Computed values

BaAu2As2 (P21/m) was studied in PBEsol, where its formation energy equals -0.59 eV per atom. Within r2SCAN, In3PAsSb (Cm) is found to have a formation energy of -0.29 eV per atom. Ge2Sn (I-4m2) was studied in PBEsol, where its lowest optical phonon at the zone centre (negative if imaginary) equals 49.00 cm⁻¹, its mean lattice thermal conductivity at 300 K equals 20.35 W/(m K), its lattice thermal conductivity across the c axis at 300 K equals 21.47 W/(m K), its lattice thermal conductivity along the c axis at 300 K equals 18.12 W/(m K) and its mean lattice thermal conductivity at 300 K with a single isotope of each element equals 22.00 W/(m K). Within r2SCAN, NaMoIn2F6 (Fm-3m) is found to have a net magnetic moment of 0.30 μB per atom. PbZn3S4 (I-42m) was studied in GLLB-SC, where its hole mass (harmonic mean over directions) equals 1.058 m_e. Within LDA, InAl2P2As (I-4m2) is found to have a hole mass (harmonic mean over directions) of 0.246 m_e, a shear modulus (Hill average) of 41.38 GPa, a Young's modulus (Hill average) of 105.5 GPa, an elastic constant C11 of 142.3 GPa and an elastic constant C12 of 33.25 GPa. Within SevenNet-0 (machine-learned potential), mazorite (Ba3P2O8) is found to have a formation energy of -2.93 eV per atom. In the lab, it shows a formation enthalpy of -992 kcal/mol (298 K). Within HSE06, BaRuNiO6 (P312) is found to have a volume of 13.8 Å³ per atom. YAl (Cmcm) was studied in HSE06 (remark: doubtful: it relaxed to a cell whose proportions differ from the given one's by over 8%), where its density of states within about 0.2 eV of the Fermi level equals 0.798 states/eV per atom and its mean Fermi velocity equals 3.680 10⁵ m/s. Ba3OSe2 (P-3m1) was studied in OFR2, where its hole mass (harmonic mean over directions) equals 0.588 m_e. Within MACE-MPA-0 (machine-learned potential), WCo (Pmma) is found to have a highest zone-centre vibration of the computed cell of 214.1 cm⁻¹. FeIr2Rh (I-4m2) (P = 2 GPa) was studied in PBEsol+DMFT, where its largest lasting moment of a d shell in the paramagnet equals 1.856 μB, its largest instantaneous moment of a d shell equals 2.441 μB and its mass enhancement of the quasiparticles equals 2.618. Sc2Si (P4/nmm) was studied in LDA, where its theoretical band gap equals 0.00 eV. Within r2SCAN, rutile SnO2 (ε_[001] = -3%, uniaxial) is found to have a lattice constant a of 4.817 Å, a lattice constant c of 3.111 Å, a density of 6.933 g/cm³, a mean distance to the nearest neighbour of 2.047 Å, a shortest distance from Sn to its first shell of neighbours of 2.047 Å and a longest distance from Sn to its first shell of neighbours of 2.075 Å. When unstrained SnO2 (cassiterite, tetragonal, P42/mnm) is measured, the density is 6.992 g/cm³ (X-ray). When unstrained SnO2 (tetragonal, P42/mnm) is measured, a = 4.737, c = 3.186 Å. Within PBEsol, CaSn2S3 (I4/mmm) (remark: doubtful: the gap is so narrow that the bands may be crossed or inverted) is found to have a theoretical smallest direct gap of 0.033 eV. Within r2SCAN, Tl2HSBr (P4mm) (at the lattice parameters of Tl2HSI) (remark: without LO-TO splitting) is found to have a highest zone-center phonon frequency of 2653 cm⁻¹. PtSi2 (Pnnm) was studied in PBEsol, where its resistivity at 300 K equals 24.5 μΩ cm. ordered Ba0.5Sr0.5In0.5Ga0.5Al (Imm2) was studied in PET-OMat-S (machine-learned potential), where its shear modulus (Hill average) equals 18.02 GPa, its Young's modulus (Hill average) equals 44.98 GPa, its highest zone-centre vibration of the computed cell equals 239.3 cm⁻¹, its energy of mixing from BaSrGa2Al2 and BaSrIn2Al2 in the P4mm structure equals 0.640 meV/atom, its Poisson's ratio (Hill average) equals 0.248 and its longitudinal speed of sound in a polycrystal equals 3.487 km/s. Within MS-B86bl, Sr3Bi2O8 (R-3m) is found to have a theoretical band gap of 1.46 eV. Within HSE06, TaNbV2C3 (R3m) is found to have a volume of 10.9 Å³ per atom. Within PBEsol, ThTlInF6 (P-6) is found to have a hole mass (harmonic mean over directions) of 1.366 m_e and a highest zone-centre vibration of the computed cell of 437.3 cm⁻¹. RbHI2 (I4/mcm) was studied in sX-LDA, where its theoretical smallest direct gap equals 4.434 eV and its hole mass (harmonic mean over directions) equals 0.743 m_e. Within r2SCAN, Pd (R-3m) is found to have a density of states within about 0.2 eV of the Fermi level of 2.214 states/eV per atom, a Drude plasma energy (mean over directions) of 6.066 eV, a Drude plasma energy (in the basal plane) of 6.564 eV, a Drude plasma energy (along c) of 4.920 eV, a resistivity times mean free path, ρλ (mean over directions) of 4.889 10⁻¹⁶ Ω m² and a resistivity times mean free path, ρλ (in the basal plane) of 4.082 10⁻¹⁶ Ω m². As measured, Pd (Fm-3m) has a plasma energy of 5.5 eV, a plasma energy of 6.5 eV (crystalline, Drude range up to 0.16 eV, damping 0.16 eV, optical) and a plasma energy of 5.67 eV (from infrared Drude fit, optical). Within r2SCAN, Cd2HgSe3 (Cc) (biaxially strained by +1.5% in the (001) plane, cell otherwise fixed) is found to have a lowest optical phonon at the zone centre (negative if imaginary) of 25.59 cm⁻¹. Zr6In3CAs2 (Cm) was studied in MACE-MPA-0 (machine-learned potential), where its volume equals 21.1 Å³ per atom. Within rSCAN, ordered GaP0.25As0.25Sb0.5 (Pmm2) (ε_[010] = +1.5%, uniaxial) is found to have a theoretical band gap of 0.24 eV. Within GAM, Zr2TiRh (P4/mmm) is found to have a formation energy of -0.35 eV per atom. WTiSi3C5 (P3m1) (ε_[11-20] = -1.6%, uniaxial) was studied in PBEsol, where its lowest optical phonon at the zone centre (negative if imaginary) equals 67.82 cm⁻¹. LiZn2GaSe4 (I-42m) was studied in HISS, where its elastic Debye temperature equals 276.7 K. Within r2SCAN+D3(BJ)-ATM, Sc2C (P-3m1) (biaxial ε_∥ = +0.5%, (0001) plane) is found to have a volume of 18.0 Å³ per atom. Within MACE-MPA-0 (machine-learned potential), Ir3Ga2Al (P4/mmm) (remark: without LO-TO splitting) is found to have a highest zone-center phonon frequency of 336 cm⁻¹. B20 PtAl (P213) (biaxially strained by +1.6% in the (111) plane, cell otherwise fixed) was studied in CHGNet 0.3.0 (machine-learned potential), where its energy relative to the unstrained cell equals 8.798 meV/atom and its mean in-plane stress, positive in tension equals 5.677 GPa.